Simulation summary

gaseous RuH4 / ωB97X-D3(BJ) / dipole moment: 2.78 D
interstitial oxygen in a stack of amorphous HfO2 sandwiched between Ru(0001) electrodes, at interface 1, 3.0 Å away from the last atomic plane of the electrode, 10.5×10¹³ cm⁻² / LAK (remark: one site in one model; includes another atom's leaving its site; far spins add noise; only one void was searched; not checked against measurements) / formation energy at the electrode's Fermi level (against O2 molecules): -1.72 eV
unmodified AlN (10-10) surface, ordered monolayer of the amine C8H19N (R-NH2 → RNH2*, R = octyl), molecules packed at 2.59 per nm², 2 to a cell / BEEF-vdW on rev-vdW-DF2 geometries (remark: not checked against measurements; protons moved, so the layer isn't quite the equation's product) / reaction energy per molecule (from the uncoated surface and the gas, negative if favourable): -2.80 eV
gas-phase dissociative electron attachment e⁻ + Se(NHMe)(NEtMe) → Se(NHMe)⁻ + NEtMe / PBE0-D3(BJ)//ωB97X-D3(BJ) (remark: not checked against measurements) / thermochemical threshold energy at 0 K: 0.48 eV